Simulation summary

crystal  symmetry  case  theory  remark  result
*Ni(CH$_2$CHCH$_2$)$_2$ decomposition to *Ni(CH$_2$CHCH$_2$) + *CH$_2$CHCH$_2$ over the Si-terminated (111) facet of NiSi$_2$ already covered by 15.6 Ni adatoms per nm²  -  A = 1.15 nm²  r²SCAN+rVV10//rev-vdW-DF2  the same calculation in rev-vdW-DF2 missed its lab check on clean surfaces' barriers; an earlier saddle may be higher  activation barrier for the back reaction starting from separately adsorbed products 0.20 eV; TS energy vs. gas-phase reactant -2.71 eV
cubic yttrium oxide  #206  calcium-for-yttrium substitution (CaY), charge 0, spin 1/2, on the Y site with 6 O at a mean 2.28 Å, about C1 symmetry, nucleus: O with 4 Y at 2.27 to 2.35 Å, 2.82 Å from the atom with the most spin  r²SCAN on HSE06 geometries  a lower, rearranged state exists; in a test radical the isotropic part was over 25% off the all-electron value  ¹⁷O Fermi contact term -13.3 MHz; anisotropic ¹⁷O hyperfine coupling constant b (A∥ = a + 2b) -15.5 MHz
gaseous Rh(Me-amd)(C2H4)2  -  name: (N,N'-dimethylacetamidinato)bis(ethylene)rhodium  binary-encounter-Bethe (BEB) theory on G0W0 levels//ωB97X-D3(BJ)  not checked against measurements  total electron-impact ionization cross section Q$_{ion}$(8 eV) 0.231 Å²; total electron-impact ionization cross section Q$_{ion}$(10 eV) 1.69 Å²; total electron-impact ionization cross section Q$_{ion}$(12 eV) 3.71 Å²; total electron-impact ionization cross section Q$_{ion}$(15 eV) 7.64 Å²; total electron-impact ionization cross section Q$_{ion}$(20 eV) 15.3 Å²; total electron-impact ionization cross section Q$_{ion}$(30 eV) 26.1 Å²
an N vacancy near the interface of pseudomorphic Al0.5Ga0.5N on GaN(0001)  -  1.6 Å into the GaN from interface 1, the Ga face, (0001), of GaN against Al0.5Ga0.5N, total charge +2, reaction: H in the N vacancy → the vacancy + H on a nearby anion  r²SCAN + harmonic transition-state theory  one path at one site in one model; only H's modes are counted; no tunnelling; not checked against measurements  forward kinetic isotope effect, k$_H$/k$_D$, at 125 °C 1.1; forward kinetic isotope effect, k$_H$/k$_D$, at 400 °C 1.3; ratio of reverse rate constants for H and D, k$_r$(H)/k$_r$(D), at 125 °C 4.0; ratio of reverse rate constants for H and D, k$_r$(H)/k$_r$(D), at 400 °C 2.4